{"compound": "orthorhombic ordered Sr₀.₅Ca₀.₅SeS", "space_group": "Pnc2", "method": "SevenNet-l3i5 (machine-learned potential)", "arithmetic mean of the Voigt and Reuss shear moduli [GPa]": 23.05, "polycrystalline Young's modulus (Hill) [GPa]": 58.78, "maximum zone-centre phonon frequency ω_max of the modelled cell [cm-1]": 353.8, "ΔH_mix relative to SrCaSe₄ (P4/nbm) and SrCaS₄ (P4/nbm) [meV atom⁻¹]": 14.59, "polycrystalline Poisson's ratio ν (Hill average)": 0.275, "vL (polycrystal) [km s⁻¹]": 4.332}
{"compound": "trigonal U₂SbN₂", "space_group": "P3̄m1", "system": "Se-for-Sb substitution (Se(Sb)), substitution level 1/6", "method": "PBEsol", "electronic DOS in a window of about ±0.4 eV centered on the Fermi energy [states/eV per atom]": 1.766, "spin polarization around the Fermi energy [%]": 62.10, "total spin moment per cell [μ_B]": 17.97, "maximum site-projected spin moment [μ_B]": 1.194}
{"compound": "MgTaPd6", "space_group": "P4/mmm", "system": "Cu substituting for Mg, 1 in 4", "method": "r2SCAN", "a-axis lattice constant [Å]": 3.933, "unit-cell parameter c [Å]": 7.799, "doped-site bond distance d_avg, averaged over the 12 nearest neighbours [Å]": 2.775, "volume change per atom [%]": -0.732}
{"compound": "PtNiSi", "space_group": "P4/nmm", "system": "(100) surface, 12.4 Å film", "method": "r2SCAN", "mean distance to the closest neighbouring atom [Å]": 2.315, "height difference between the highest and lowest nuclei in the film [Å]": 10.63, "shortest interatomic distance d_min [Å]": 2.268}
{"compound": "rhombohedral Sn₃Cu₂Au(112̄0) slab", "space_group": "R3̄", "system": "7.3 Å thick film", "method": "PET-OMat-S (machine-learned potential)", "E_surf [J/m2]": 0.63}
{"compound": "α-PbO", "space_group": "P4/nmm", "system": "Ni-for-Pb substitution (Ni(Pb)), substitution level 1/16", "method": "r2SCAN+rVV10", "a-axis lattice constant [Å]": 3.954, "unit-cell parameter c [Å]": 5.020, "doped-site bond distance d_avg, averaged over the 4 nearest neighbours [Å]": 1.871, "volume change per atom [%]": -1.322}
{"compound": "tetragonal MoNb₁₄Ta", "space_group": "P4/mmm", "system": "neutral N interstitial defect (Nᵢ), 32-site supercell, all Δμ = 0 relative to the elemental phases", "method": "PBEsol", "formation energy E_f [eV]": -2.73}
{"compound": "rhombohedral Al₄Cu₂Ti", "space_group": "R3m", "method": "r2SCAN", "a-axis lattice constant [Å]": 2.815, "unit-cell parameter c [Å]": 45.23}
{"compound": "monoclinic OsHCl₆", "space_group": "C2/m", "method": "HSE06+D3", "theoretical density [g/cm³]": 3.323, "mean distance to the closest neighbouring atom [Å]": 1.999, "a-axis lattice constant [Å]": 6.525, "cell length b [Å]": 10.99, "unit-cell parameter c [Å]": 6.161, "β (conventional cell) [deg]": 114.0}
{"compound": "monoclinic Al₆N₄PSb", "space_group": "Cm", "system": "neutral Al vacancy (V(Al)) (site 2 of 6), 24 atoms/cell", "method": "r2SCAN", "electronic DOS in a window of about ±0.4 eV centered on the Fermi energy [states/eV per atom]": 0.199}
{"compound": "hexagonal GaMn₃Hf₃Sb₂", "space_group": "P6̄2m", "method": "PET-OMat-S (machine-learned potential)", "heat of formation [eV per atom]": -0.01}
{"compound": "Sc4Au2CuGa", "space_group": "R-3m", "system": "(11-20) surface, 11.7 Å film", "method": "HSE12s", "remark": "doubtful: it includes the strain energy of another functional's geometry", "E_surf [J/m2]": 1.28}
{"compound": "orthorhombic Zr₄N₃O", "space_group": "Cmmm", "method": "PBEsol", "bulk modulus [GPa]": 248}
{"compound": "1T-HfTe₂", "system": "Fe-for-Hf substitution (Fe(Hf)), substitution level 1/9", "method": "r2SCAN", "remark": "doubtful: it includes the strain energy of another functional's geometry", "ΔE_sub [eV]": 3.40}
{"compound": "monoclinic Ta₂TiC₂(110) slab", "space_group": "C2/c", "system": "4.4 Å thick film", "method": "PBEsol", "workfunction [eV]": 3.43}
{"compound": "orthorhombic Al₄ZnAg₃Sr₂", "space_group": "C222", "system": "Au-for-Ag substitution (Au(Ag)) (4-fold site), substitution level 1/9", "method": "r2SCAN", "electronic DOS in a window of about ±0.4 eV centered on the Fermi energy [states/eV per atom]": 0.429}
{"compound": "hexagonal Mo₃NbSe₈", "space_group": "P6̄m2", "system": "neutral Se vacancy (V(Se)) (site 4 of 4), 36 atoms/cell", "method": "r2SCAN+D3(BJ)", "mean radial displacement of the defect's first coordination shell (positive outward) [Å]": 0.005, "largest atomic shift in the host crystal [Å]": 0.099}
{"compound": "tetragonal Ag₂NaAsO₄(100) slab", "space_group": "I4̄2m", "system": "7.4 Å thick film", "method": "HISS", "theoretical smallest valence-to-conduction band gap at the same k-point [eV]": 2.967}
{"compound": "C40 CrSi2", "space_group": "P6222", "system": "Au substituting for Si, 1 in 18", "method": "OFR2", "total spin moment per cell [μ_B]": 2.908, "maximum site-projected spin moment [μ_B]": 0.750}
{"compound": "rhombohedral AlInO₃", "space_group": "R3", "system": "neutral In vacancy (V(In)) (3-fold site), 40 atoms/cell", "method": "HSE06", "theoretical largest spacing between adjacent energy levels near the Fermi level [eV]": 1.994, "theoretical energy gap between occupied and unoccupied states [eV]": 1.673, "total spin moment per cell [μ_B]": 3, "maximum site-projected spin moment [μ_B]": 0.689}
{"compound": "monoclinic Sn₈AuPd", "space_group": "P2/c", "method": "rMS-RPBEl", "remark": "doubtful: it includes the strain energy of another functional's geometry", "heat of formation [eV per atom]": -0.21}
{"compound": "cubic VGe(001) slab", "space_group": "P2₁3", "system": "7.2 Å thick film", "method": "WC", "remark": "doubtful: it includes the strain energy of another functional's geometry", "E_surf [J/m2]": 1.84}
{"compound": "tetragonal Ru₉Sc₁₈Mg₂₆Ca", "space_group": "P4/mmm", "method": "r2SCAN", "a-axis lattice constant [Å]": 9.674, "unit-cell parameter c [Å]": 12.32}
{"compound": "tetragonal YSeF(100) slab", "space_group": "P4/nmm", "system": "11.5 Å thick film", "method": "r2SCAN", "ionization potential [eV]": 5.54}
{"compound": "V2WSi2", "space_group": "P4/mbm", "system": "(100) surface, 12.9 Å film", "method": "r2SCAN+SOC", "workfunction [eV]": 4.72}
{"compound": "trigonal NbTaVC₃", "space_group": "P3m1", "system": "neutral Ta on the Nb site (Ta(Nb)) (site 2 of 2), 48 atoms/cell", "method": "r2SCAN", "remark": "doubtful: the cell may not be fully relaxed", "electronic DOS in a window of about ±0.4 eV centered on the Fermi energy [states/eV per atom]": 0.404}
{"compound": "orthorhombic NbTiO₄", "space_group": "Pmma", "method": "HSE06", "electronic DOS in a window of about ±0.4 eV centered on the Fermi energy [states/eV per atom]": 0.123, "spin polarization around the Fermi energy [%]": 97.26, "maximum site-projected spin moment [μ_B]": 0.337}
{"compound": "HfW2C2", "space_group": "R-3m", "system": "Si substituting for C, 1 in 14", "method": "HSE06", "ΔE_sub [eV]": 2.66}
{"compound": "orthorhombic GaMnMg₂N₄", "space_group": "Pmn2₁", "system": "neutral Ga on the Mn site (Ga(Mn)), 32 atoms/cell", "method": "HSE06", "remark": "doubtful", "theoretical largest spacing between adjacent energy levels near the Fermi level [eV]": 0.714}
{"compound": "ilmenite-type SnZnO₃", "system": "Re-for-Zn substitution (Re(Zn)), substitution level 1/8", "method": "HSE06", "remark": "doubtful: differences from other cells or methods may come from unequal k-meshes, smearings or other settings", "maximum site-projected spin moment [μ_B]": 1.808}
{"compound": "orthorhombic AlTi₃O", "space_group": "Cmcm", "system": "neutral Al on the Ti site (Al(Ti)) (15-fold site), 30-site supercell, all Δμ = 0 relative to the elemental phases", "method": "PBEsol", "formation energy E_f [eV]": 1.11}
{"compound": "trigonal Bi₂Zn₂Ba(101̄1) slab", "space_group": "P3̄m1", "system": "3.6 Å thick film", "method": "r2SCAN+SOC", "remark": "doubtful: the gap is so narrow that the bands may be crossed or inverted", "theoretical smallest valence-to-conduction band gap at the same k-point [eV]": 0.389}